Computed values

DFT-r2SCAN predicts that CuGaTeSe in Cc, no. 9 has an electronic permittivity by r2SCAN of 10.79.
DFT-r2SCAN predicts that AgMgCdInTe4 in I-4 has an electronic permittivity by r2SCAN of 7.41.
DFT-r2SCAN predicts that LaNb7O12 in P2_1/c, no. 14 has an electronic permittivity by r2SCAN of 9.78.
DFT-r2SCAN gives Mg2HgSe3 in Cmc21 an electronic permittivity by r2SCAN of 5.52.
DFT-r2SCAN predicts that TlIn3S5 in C2/m, no. 12 has an electronic permittivity by r2SCAN of 6.99.
DFT-r2SCAN predicts that PbBe15Te8S8 in C2, no. 5 has an electronic permittivity by r2SCAN of 6.82.
DFT-r2SCAN predicts that Mg2CdSe3 in Cmc2_1, no. 36 has an electronic permittivity by r2SCAN of 4.80.
DFT-r2SCAN predicts that InSiS3 in P-31m, no. 162 has an electronic permittivity by r2SCAN of 6.25.
DFT-r2SCAN predicts that CaZnSi3O8 in P-1, no. 2 has an electronic permittivity by r2SCAN of 2.63.
DFT-r2SCAN gives kesterite CZGSe an electronic permittivity by r2SCAN of 10.33.
DFT-r2SCAN gives ordered Sc0.5In0.5N in Pna2_1, no. 33 an electronic permittivity by r2SCAN of 6.11.
DFT-r2SCAN gives ordered Mg0.5Hg0.5Te in I-42d, no. 122 an electronic permittivity by r2SCAN of 7.62.
DFT-r2SCAN gives MgInBr3 in Pnma an electronic permittivity by r2SCAN of 4.53.
DFT-r2SCAN gives Sr6ZrO8 in Fm-3m, no. 225 an electronic permittivity by r2SCAN of 3.39.
DFT-r2SCAN predicts that Ag2GaAlTe4 in I-4, no. 82 has an electronic permittivity by r2SCAN of 8.66.
DFT-r2SCAN gives AgHg2GaS4 in I-4, no. 82 an electronic permittivity by r2SCAN of 8.28.